At the r2SCAN+SOC level, the (100) face of Pt<sub>2</sub>NiZn (space group I4/mmm, no. 139) (3.9 Å film) shows a WF of 5.1 eV. At the HSE03 level, gold at the palladium position (Au<sub>Pd</sub>) in a sheet of PdGeS<sub>3</sub> (1 in 4) (remark: doubtful) shows a WF of 5.1 eV. According to HISS, the (10-10) face of HfNiAuAl (space group P-3m1, no. 164) (3.7 Å film) has a WF of 3.9 eV. At the PBEsol level, the (001) face of tetragonal cesium superoxide (7.1 Å film) shows a WF of 3.9 eV. At the HSE06 level, the (100) face of Nb<sub>5</sub>Pd<sub>2</sub> (space group I4/mmm, no. 139) (8.2 Å film) shows a WF of 3.8 eV. According to HSE06, the (010) surface of Sr2Ga2Ge (space group C2/m) (8.4 Å film) has a WF of 3.3 eV. At the LDA level, the (101) surface of Ca4AlSn3 (space group I4/mcm) (8.0 Å film) shows a WF of 3.4 eV. According to LDA, the (001) face of CoTi<sub>2</sub>S<sub>4</sub> (space group C2/m, no. 12) (15.3 Å film) has a WF of 5.1 eV. According to PBEsol, the (100) face of Zr<sub>2</sub>InAl (space group I4/mmm, no. 139) (6.5 Å film) has a WF of 3.9 eV. According to HSE06, the (001) face of MnGaGe (space group I4/mmm, no. 139) (17.2 Å film) (remark: doubtful) has a WF of 5.0 eV. According to r2SCAN, the (100) face of Au<sub>8</sub>Sn (space group I4/mmm, no. 139) (8.8 Å film) has a WF of 5.0 eV. According to LDA, the (100) face of CoGe<sub>2</sub> (cobalt digermanide) (space group C2/m, no. 12) (7.2 Å film) has a WF of 4.5 eV. At the PBEsol level, the (010) surface of W2NiB2 (space group Immm) (6.8 Å film) shows a WF of 5.1 eV. At the r2SCAN+SOC level, the (110) surface of CaRu2Ga3 (space group Cmcm) (6.0 Å film) shows a WF of 3.8 eV. According to PBEsol, the (110) face of Sc<sub>3</sub>PdNi<sub>2</sub> (space group P4/mmm, no. 123) (6.7 Å film) has a WF of 3.7 eV. At the PBEsol level, the (100) face of Zr<sub>3</sub>NbBi (space group C2/m, no. 12) (10.9 Å film) shows a WF of 3.6 eV.